First-principles data

We ran PBE0-D3(BJ)//ωB97X-D3(BJ) on the gas-phase EI fragmentation pathway NbOF + e⁻ → NbO + F⁺ + 2e⁻ (remark: not checked against measurements) and found that its thermochemical threshold at 0 K is 23.06 eV.
We ran B2GP-PLYP-D3(BJ)//ωB97X-D3(BJ) on the gas-phase dissociative ionization e⁻ + TiMeCl2 → TiMeCl⁺ + Cl + 2 e⁻ (remark: not checked against measurements) and found that its thermochemical threshold at 0 K is 12.17 eV.
We ran ωB97M-V//ωB97X-D3(BJ) on the ZrCl(NH2)2 + Cl⁻ channel of DEA to gaseous ZrCl2(NH2)2 (remark: not checked against measurements) and found that its thermochemical threshold at 0 K is 1.51 eV.
We ran ωB97M-V//ωB97X-D3(BJ) on the gas-phase dissociative electron attachment e⁻ + AlMe3(C2H4) → AlMe2(C2H4) + CH3⁻ (remark: not checked against measurements) and found that its thermochemical threshold at 0 K is 2.68 eV.
We ran CCSD(T)//ωB97X-D3(BJ) on the reaction AlH(CF3)(g) + e⁻ → Al(CF3)⁺(g) + H(g) + 2e⁻ (remark: not checked against measurements) and found that its thermochemical threshold at 0 K is 10.63 eV.
We ran B2GP-PLYP-D3(BJ)//ωB97X-D3(BJ) on the gas-phase dissociative electron attachment e⁻ + TaCl4(OH) → TaCl4⁻ + OH (remark: not checked against measurements; a ground state's spin is unsure) and found that its thermochemical threshold at 0 K is 2.69 eV.
We ran r2SCAN-D4//ωB97X-D3(BJ) on the gas-phase EI fragmentation pathway Nb(O)H2 + e⁻ → Nb(O)H + H⁺ + 2e⁻ (remark: not checked against measurements) and found that its thermochemical threshold at 0 K is 16.46 eV.
When the gas-phase dissociative ionization e⁻ + SiF3(SMe) → SiF2(SMe)⁺ + F + 2 e⁻ is calculated with CCSD(T)//ωB97X-D3(BJ) (remark: not checked against measurements), the thermochemical threshold at 0 K is 14.44 eV.
When the gas-phase ion-pair formation e⁻ + Ru(NMe2)2 → Ru(NMe2)⁺ + NMe2⁻ + e⁻ is calculated with PBE0-D3(BJ)//ωB97X-D3(BJ) (remark: not checked against measurements; a ground state's spin is unsure), the thermochemical threshold at 0 K is 9.08 eV.
When the gas-phase dissociative ionization e⁻ + BMe2(NH2) → BMe2 + NH2⁺ + 2 e⁻ is calculated with r2SCAN-D4//ωB97X-D3(BJ) (remark: not checked against measurements), the thermochemical threshold at 0 K is 16.57 eV.
We ran B2GP-PLYP-D3(BJ)//ωB97X-D3(BJ) on the gas-phase dissociative ionization e⁻ + CaMe → Ca + CH3⁺ + 2 e⁻ (remark: not checked against measurements) and found that its thermochemical threshold at 0 K is 11.14 eV.
We ran r2SCAN-D4//ωB97X-D3(BJ) on the gas-phase ion-pair formation e⁻ + Zr(NEtMe)3 → Zr(NEtMe)2⁺ (rearranged) + NEtMe⁻ + e⁻ (remark: not checked against measurements) and found that its thermochemical threshold at 0 K is 8.15 eV.